Calculated properties

Ge dangling-bond defect of the Ge_2O≡Ge type near the interface of Al₂O₃ on Ge(001), 0.9 Å into the Ge from interface 1, the upper (001) face of Ge against Al2O3, total charge -1, reaction: Ge-H + H in a bond of the channel → bare Ge + H2; HSE06 (remark: one path at one site in one model; not checked against measurements); energy of the transition state relative to the neutral dangling bond alone, H2 in the gas and an electron at the conduction edge of Ge: 1.16 eV; energy of the final state relative to the neutral dangling bond alone, H2 in the gas and an electron at the conduction edge of Ge: -0.44 eV